Calculated properties

Crystal; Symmetry; System; Method; Result
AsBaFe2Te2; Cmcm, orthorhombic; -; r2SCAN linear response, mean field; mean-field Néel temperature by linear response 1832 K
FORu; Pmn2_1, orthorhombic; transition: Néel; r2SCAN linear response; "mean-field Néel temperature by linear response 79 K; Curie-Weiss temperature by linear response -36 K; magnon bandwidth by linear response 97 meV; magnon speed by linear response 38.9 km/s"
Sr2NiH2O2; I4/mmm; -; r2SCAN linear response, mean field; mean-field Néel temperature by linear response 1191 K
AsKMn4Te3; Amm2, orthorhombic; transition: Néel; r2SCAN linear response, mean field; mean-field Néel temperature by linear response 1067 K
GaMoO3; R-3, rhombohedral; transition: Néel; r2SCAN linear response; "mean-field Néel temperature by linear response 1981 K; Curie-Weiss temperature by linear response -2588 K; magnon bandwidth by linear response 425 meV; magnon speed by linear response 141.3 km/s"
VCl2; Pmma; -; r2SCAN linear response, mean field; mean-field Néel temperature by linear response 619 K
FeLiNi2O4; I-4m2, tetragonal; -; r2SCAN linear response; mean-field Néel temperature by linear response 641 K
FeNiO5P; Pnma, orthorhombic; transition: Néel; r2SCAN+U linear response; "mean-field Néel temperature by linear response 342 K; Curie-Weiss temperature by linear response -328 K"
CrO3Sr2; Immm, orthorhombic; transition: Néel; r2SCAN linear response, mean field; mean-field Néel temperature by linear response 706 K
CoO2Rb; I-42d, tetragonal; transition: Néel; r2SCAN+U linear response; "mean-field Néel temperature by linear response 1106 K; Curie-Weiss temperature by linear response -1041 K; magnon bandwidth by linear response 165 meV; magnon speed by linear response 50.4 km/s"
CrN3Nd2; Immm, orthorhombic; -; r2SCAN linear response, mean field; mean-field Néel temperature by linear response 1278 K
Cs2CrTiCl6; C2/m; transition: Néel; r2SCAN linear response, mean field; mean-field Néel temperature by linear response 408 K
Rb2NiPdF6; P4/mmm; -; r2SCAN linear response, mean field; mean-field Néel temperature by linear response 719 K
Ni4MnO5; R-3m; transition: Néel; PBE+U linear response, mean field; mean-field Néel temperature by linear response 383 K
F3PdTl; Pm-3m, cubic; -; r2SCAN linear response, mean field; mean-field Néel temperature by linear response 1039 K